First-principles data

| Compound | Case | Method | Mean separation of the defect's oxygen atom from 2 neighbouring carbon atoms [angstrom] |
|---|---|---|---|
| cubic diamond (C) | defect pair of a substitutional germanium dopant and a substitutional oxygen dopant, charge state 0, Cs symmetry | HSE06 at r2SCAN's lattice | 1.401 |